formula	system	method	remark	binding energy (positive if bound) relative to 2 separate atoms of interstitial H 5.8 Å into the amorphous HfO₂, Fermi level at the VBM of amorphous HfO₂ [eV]	energy gained by binding 2 separate interstitial H atoms from 5.8 Å into a-HfO₂ (positive if bound), EF at the middle of the a-HfO₂ band gap [eV]
O-deficient site (V_O) with 2 H added, close to the a-HfO₂/a-Al₂O₃ interface	0.1 Å from interface 1 on the amorphous Al₂O₃ side	HSE06	one site in one model; the defect moves or rebonds away from this site; a lower structure may be missing; the passivant doesn't stay bonded at the defect; its depth differs with its charge; not checked against measurements	-1.49	-1.49